Within B3LYP-D4/C-PCM, the W-O hydrolysis step in acidic wet etching of WO3 (modeled by the WO2(OH)-OWO2OH cluster) with aqueous H3O⁺ (+1 explicit H2O, [etchant] = 1 M, hydrolytic route) (remark: this method missed its lab check; rough, as its top isn't a saddle; the metal has fewer neighbors than in many solids, so may react far more easily than its film; the metal may hold too few waters; with so few waters the barrier may be far off; ωB97M-V's barriers on metals are below measured ones; forms with a further bridge, which can be much lower, were left out) is found to have a free energy rise between the two structures that determine the ωB97M-V barrier (25 °C) of 34.1 kJ/mol.

Within B3LYP-D4/C-PCM, Si–N bond cleavage in Si(CH3)2(NH2)-NHSiH3 (a cluster model of SiCN) by H2F3⁻ in aqueous solution (extra explicit waters: 3, etchant: 1 M, mechanism: associative) (remark: this method missed its lab check; probably overstates the barrier, as another protonated group would leave first; ωB97M-V's Si-N barriers are far below those from measured etch rates) is found to have a free energy rise between the two structures that determine the ωB97M-V barrier (25 °C) of 49.0 kJ/mol.

Within B3LYP-D4/C-PCM, the reaction in water in which HO2⁻ retains its O–O bond while cleaving the Si–O bond of a Si(OSiH3)(OH)F-OSiH3 cluster used to model SiO2 (extra explicit waters: 3, etchant: 1 M, mechanism: associative) (remark: this method missed its lab check) is found to have a free energy rise between the two structures that determine the ωB97M-V barrier (25 °C) of 74.5 kJ/mol.

Within B3LYP-D4/C-PCM, the oxidative attack of aqueous HO2⁻ on the Si–Ge bond of the SiH2(GeH3)–GeH3 cluster model of SiGe (microsolvated by 6 additional H2O, c(etchant) = 1 mol/L, oxidation in multiple steps) (remark: this method missed its lab check; ωB97M-V's barriers for Ge and SiGe are far above those from measured etch rates) is found to have a free energy rise between the two structures that determine the ωB97M-V barrier (25 °C) of 64.2 kJ/mol.

the breaking of the Ti-O bond by HF(aq) in titanium silicate modeled as the cluster TiF3-OSi(OH)3 (with 3 extra explicit water molecules and 1 M etchant, route where the new group first attaches to the metal) was studied in B3LYP-D4/C-PCM (remark: this method missed its lab check; the metal has fewer neighbors than in many solids, so may react far more easily than its film; the metal may hold too few waters; ωB97M-V's barriers on metals are below measured ones; forms with a further bridge, which can be much lower, were left out), where its free energy rise between the two structures that determine the ωB97M-V barrier (25 °C) equals 31.5 kJ/mol.

the aqueous cleavage of the Si-O bond of Si(NH2)2(OH)-OSiH3 (a cluster model of silicon oxynitride) by F⁻ with NH4⁺ (3 further explicit waters, etchant at 1 mol/L, its parts already together, associative path) was studied in B3LYP-D4/C-PCM (remark: this method missed its lab check; probably overstates the barrier, as another protonated group would leave first), where its free energy rise between the two structures that determine the ωB97M-V barrier (25 °C) equals 52.5 kJ/mol.

the aqueous cleavage of the Ge-Ge bond of GeH2(OH)-GeH3 (a cluster model of germanium) by NH2O⁻ (3 further explicit waters, etchant at 1 mol/L, associative path) was studied in B3LYP-D4/C-PCM (remark: this method missed its lab check; ωB97M-V's barriers for Ge and SiGe are far above those from measured etch rates), where its free energy rise between the two structures that determine the ωB97M-V barrier (25 °C) equals 81.9 kJ/mol.

Within B3LYP-D4/C-PCM, H3PO4-assisted hydrolysis of the Si–O bond in Si(CH3)F2-OSiH3 (a low-k organosilicate cluster model) in aqueous solution (extra explicit waters: 3, etchant: 1 M, mechanism: associative) (remark: this method missed its lab check) is found to have a free energy rise between the two structures that determine the ωB97M-V barrier (25 °C) of 64.3 kJ/mol.